Within DFT-r2SCAN, InSn4Te5 (I4/m, No. 87) is found to have a formation energy of -0.3 eV/atom.
Ni8Ge2B3 (Pmmn, No. 59) was studied in r2SCAN+rVV10, where its formation energy equals -0.3 eV/atom.
Measurements on MnWO4 (P2/c) find a formation enthalpy of -312 kcal/mol (huebnerite, 298 K). huebnerite MnWO4 was studied in r2SCAN+U, where its formation energy equals -2.3 eV/atom.
Cu2MoO5 (C2/m, No. 12) was studied in DFT-r2SCAN, where its formation energy equals -1.4 eV/atom.
Within DFT-r2SCAN, Sc8N5 (R-3m) is found to have a formation energy of -1.7 eV/atom.
Within DFT-r2SCAN, KTbZnO3 (Cmcm) is found to have a formation energy of -2.4 eV/atom.
Pt4Si (P4/nmm, No. 129) was studied in r2SCAN+rVV10, where its formation energy equals -0.5 eV/atom.
Sr(VO)2(PO4)2 (Fdd2) was studied in r2SCAN+U, where its formation energy equals -2.7 eV/atom.
Within r2SCAN+rVV10, Hf2GaC (P63/mmc, No. 194) is found to have a formation energy of -0.9 eV/atom.
Within r2SCAN+rVV10, Ba4SrO5 (I4/m) is found to have a formation energy of -2.9 eV/atom.
NaBiTe2 (Fd-3m, No. 227) was studied in r2SCAN+rVV10, where its formation energy equals -0.6 eV/atom.
Within r2SCANh, Li4SnSe4 (Pmn21, No. 31) (non-spin-polarized) is found to have a formation energy of -1.1 eV/atom.
Experiment gives HoPt (Pnma) a formation enthalpy of -243.5 kJ/mol (298 K, high temperature calorimetry). Within DFT-r2SCAN, HoPt (Pnma, No. 62) is found to have a formation energy of -1.4 eV/atom.
Within DFT-r2SCAN, Zr12Tl3Sn (Im-3m) is found to have a formation energy of -0.2 eV/atom.
Within r2SCAN+rVV10, Y2MgTe4 (Fd-3m) is found to have a formation energy of -1.5 eV/atom.
In the lab, GeTe (R3m) shows a formation enthalpy of -7.8 kcal/mol (298 K). rhombohedral GeTe was studied in r2SCAN+D4, where its formation energy equals 0.0 eV/atom.
Within DFT-r2SCAN, zircon ThGeO4 is found to have a formation energy of -3.0 eV/atom.
KZn(CO3)F (P-6c2, No. 188) was studied in r2SCAN+rVV10, where its formation energy equals -2.0 eV/atom.
Fe3NiH (Pm-3m) was studied in DFT-r2SCAN, where its formation energy equals 0.0 eV/atom.
CdZnSn2Sb4 (I-4) was studied in r2SCAN+rVV10, where its formation energy equals -0.1 eV/atom.
V2Ru3Si (P-3m1, No. 164) was studied in DFT-r2SCAN, where its formation energy equals -0.5 eV/atom.
Rb2Au3Sb4 (Fmmm, No. 69) was studied in DFT-r2SCAN, where its formation energy equals -0.3 eV/atom.
Within DFT-r2SCAN, Y4HfN5 (I4/m, No. 87) is found to have a formation energy of -2.0 eV/atom.
Within r2SCAN+rVV10, C6O3N6 (P212121, No. 19) is found to have a formation energy of -0.2 eV/atom.